First-principles data

LAK + Landauer transport run on Σ31 (7-32)[11-2] symmetric tilt grain boundary in fcc Al (remark: the same calculation in r2SCAN missed its lab check) finished: RA product = 0.312 fΩ m², mean electron reflectance = 30.5 %, area-normalized Landauer conductance = 0.9754 ×10¹⁵ S/m²
rev-vdW-DF2//r2SCAN+rVV10 run on benzaldehyde adsorbed on amorphous SiO2 with 4.1 OH per nm², coverage 0.69 per nm², reacted: its O on 1 Si, 1 of its C on 1 O, inserted into a surface bond, and in the surface 1 Si-O bond opened (remark: the same calculation in r2SCAN+rVV10 missed its lab check; one small patch, and a learned potential made the glass; the surface is metastable, as it has a lower form; other products may be lower) finished: reaction energy for chemisorption from the gas, with reaction at the surface (negative = exothermic) = -1.23 eV